r²SCAN+rVV10//rev-vdW-DF2 run on surface reaction Al(C2H5)3Cl* + NiCl* ⟶ Al(C2H5)2Cl* + Ni(C2H5)Cl* on the Al-terminated Ni2Al3(10-11) slab (remark: the same calculation in rev-vdW-DF2 missed its lab check) finished: activation barrier from the separately adsorbed reactants = 1.15 eV
optB88-vdW//rev-vdW-DF2 run on the reaction 1/3 AlH3(N(CH3)3)(g) + 1/2 [RhCl(CO)2]2(g) → Rh(s) + 1/3 AlCl3(g) + 1/3 N(CH3)3(g) + 2 CO(g) + 1/2 H2(g) (remark: this method missed its lab check, putting depositions too far uphill) finished: electronic reaction energy = 0.67 eV, reaction free energy with each gas at 1 bar (200 °C) = -0.99 eV, reaction free energy with each gas at 1 bar (300 °C) = -1.30 eV, reaction free energy with each gas at 1 bar (400 °C) = -1.61 eV
HSE06-D3(BJ)//r²SCAN+rVV10 run on H/Si(100)-(2×1) with one H at each end of every dimer, reaction Si-H* + B(OiPr)3 → Si-B(OiPr)2* + iPrOH (ligand exchange on a hydrogen-ended surface), A_cell = 1.18 nm² (remark: not checked against measurements) finished: adsorption energy before reaction (negative if bound) = -0.69 eV, reaction energy (from the separated reactants to the separated products) = 0.87 eV, reaction energy (from the separated reactants to the separated products, at the best site found) = 0.81 eV, reaction energy (from the separated reactants to the adsorbed products, before desorption) = 0.64 eV, desorption energy of the gaseous product = 0.24 eV
r²SCAN run on amorphous 2:3:1 indium-gallium-zinc oxide, Ga atom (bonded to 5 O; 3.27 Å from the defect) at interstitial H (charge -1; as a hydroxyl; nearest metals Zn at 2.4 Å, Zn at 2.5 Å, In at 2.6 Å, Ga at 2.9 Å and Ga at 3.3 Å) (remark: not checked against measurements; a learned potential made the glass; metals trap two of the electrons, and in HSE06 such forms are almost never as stable as charge +1; includes a lasting rearrangement of the glass; without the cell's charged background, about 0.2 eV higher per unit of positive charge; with the core hole its sign may differ) finished: initial-state Ga 1s binding-energy shift (relative to its element's mean in the defect-free film) = -0.56 eV, initial-state Ga 1s binding-energy shift (relative to the same atom without the defect) = -0.10 eV
ωB97M-V//ωB97X-D3(BJ) run on gaseous As(NHtBu)2, name: bis(tert-butylamido)arsenic (remark: not checked against measurements) finished: adiabatic electron affinity = 0.87 eV
r²SCAN run on amorphous gallium-zinc oxide (2:1 Ga:Zn), O atom (bonded to 2 Ga and 1 Zn; 2.20 Å from the defect) at an O vacancy (charge 0; the missing O was bonded to 2 Ga and 1 Zn; nearest metals Ga at 1.6 Å, Zn at 1.8 Å, Ga at 2.3 Å, Ga at 2.5 Å and Zn at 3.4 Å) (remark: such values missed their lab check; a learned potential made the glass) finished: quadrupole coupling C_Q of ¹⁷O = 4.35 MHz, field-gradient asymmetry η = 0.54
rev-vdW-DF2 run on Co(acac)2 adsorbed on the Al/Co termination of CoAl(110), acac: acetylacetonate (remark: the program warned about an electronic state) finished: zero-point energy change on adsorption = -0.06 eV, net Bader charge on the adsorbate = -2.93 e
r²SCAN+rVV10 in VASP run on HNEt2 adsorbed on Ir(111), with a quarter layer of O in fcc hollows (2×2), undissociated, 0.98 molecules/nm² (remark: not checked against measurements) finished: adsorption energy (negative if bound) = -1.81 eV
optB88-vdW on rev-vdW-DF2 geometries run on clean Ni(111), ordered monolayer of the carboxylic acid C13H26O2 (R-COOH → RCOO* + ½ H2, R = dodecyl), coverage 3.85 molecules nm⁻², 1 per surface cell (remark: this kind of calculation missed its lab check; such changes were mostly too negative; noisy by about 0.05 eV) finished: change in work function on coating = -1.28 eV
DD-PBE0 on HSE06 geometries run on zinc-blende SiGe [F-43m], P on Ge's site next to Sb on Si's site, an ordered alloy, charge +1, spin 1/2, about C3v symmetry finished: net spin on all the Ge atoms = 0.31 electrons, net spin on all the P atoms = 0.23 electrons, net spin on all the Sb atoms = 0.20 electrons, net spin on all the Si atoms = 0.26 electrons
PBEsol on HSE06 geometries run on HfZrO4 [Pc], Ta on Hf's site, polar orthorhombic phase, Hf and Zr in alternate (001) planes, charge 0, spin 1/2, about C1 symmetry, nucleus: Zr with 7 O at 2.04 to 2.26 Å, 3.92 Å from the atom with the most spin (remark: hardly checked against measurements for such a metal; the isotropic part lacks core polarization) finished: axial ⁹¹Zr hyperfine coupling b (A∥ = a + 2b) = -0.96 MHz
ωB97X-D3(BJ) run on gaseous Mo(NH2)2I4 finished: dipole moment = 4.17 D
r²SCAN on HSE06 geometries run on α-Al2O3, C-Cu pair (C_O–Cu_i), charge 0, spin 1/2, about C1 symmetry, nucleus: C with 4 Al at 1.90 to 1.99 Å and 1 Cu at 1.91 Å, part of the defect, 1.91 Å from the atom with the most spin finished: net spin on the atom (in its Voronoi cell) = 0.334 electrons
r²SCAN run on monoclinic HfO2, S-Sc pair (SO–ScHf), charge state -1, at the O site coordinated by 3 Hf at 2.04–2.14 Å (remark: such values missed their lab check) finished: initial-state O 1s binding-energy shift from the perfect crystal (mean over 2 atoms 2.3 Å from the defect's centre, the lower in value of 2 sorts there) = -0.54 eV, initial-state O 1s binding-energy shift from the perfect crystal (one atom 2.3 Å from the defect's centre, the higher in value of 2 sorts there) = -0.34 eV, initial-state O 1s binding-energy shift from the perfect crystal (one atom 2.4 Å from the defect's centre) = -0.56 eV, initial-state O 1s binding-energy shift from the perfect crystal (one atom 2.9 Å from the defect's centre) = -0.31 eV, initial-state O 1s binding-energy shift from the perfect crystal (one atom 3.2 Å from the defect's centre) = -0.16 eV, initial-state O 1s binding-energy shift from the perfect crystal (one atom 3.4 Å from the defect's centre, the lower in value of 2 sorts there) = -0.27 eV
PW6B95-D3(BJ)//ωB97X-D3(BJ) run on reactant complex of the gas-phase abstraction Ru(acac)2(CO)2 + OH → Ru(CH3C(O)CHC(CH2)O)(acac)(CO)2 + H2O, doublet; acac: acetylacetonate (remark: not checked against measurements) finished: enthalpy at 298 K relative to the separated reactants = -43.4 kJ/mol
r²SCAN run on Hf1 Si2 [Cmcm], C49, cell axes c < a < b, [010] tensile loading with transverse stresses relaxed to zero finished: shortest Hf-Si distance (among the unstrained crystal's neighbours, at the highest stress) = 2.79 Å, longest Hf-Si distance (among the unstrained crystal's neighbours, at the highest stress) = 3.41 Å, shortest Si-Si distance (among the unstrained crystal's neighbours, at the highest stress) = 2.4 Å, longest Si-Si distance (among the unstrained crystal's neighbours, at the highest stress) = 2.48 Å